Sn3Si5GeC3 (Cm, monoclinic), ε_biax = -1.5% in the (001) plane by r2SCAN → theoretical band gap 0.00 eV
RuSn2 (I4/mcm, tetragonal) by optB88-vdW → density of states within about 0.2 eV of the Fermi level 0.655 states/eV per atom
Mg2ZrPd (P4/mmm, tetragonal) by HSE12 → density of states within about 0.2 eV of the Fermi level 0.674 states/eV per atom
MgLa2SnO6 (R-3), +1.6% uniaxial strain along [0001] by r2SCAN → lattice constant a 5.689 Å, lattice constant c 13.93 Å, density 6.593 g/cm³, mean distance to the nearest neighbour 2.122 Å, shortest distance from La to its first shell of neighbours 2.379 Å, longest distance from La to its first shell of neighbours 2.379 Å
YHOSe (P2_1/m, monoclinic), ε_biax = -3% in the (001) plane by HSE06 → volume 16.2 Å³ per atom
ordered HgS0.25Se0.25Te0.5 (P-42m, tetragonal) by r2SCAN → density 7.695 g/cm³, mean distance to the nearest neighbour 2.676 Å, lattice constant a 6.327 Å, lattice constant c 6.300 Å, mean distance from the Hg site to its 4 nearest neighbours 2.738 Å
ZnHfO3 (R-3, rhombohedral) by HSE06 → theoretical band gap 5.65 eV
SnSi5N8 (Pm) by PET-MAD-S 1.6 (machine-learned potential) → volume 11.3 Å³ per atom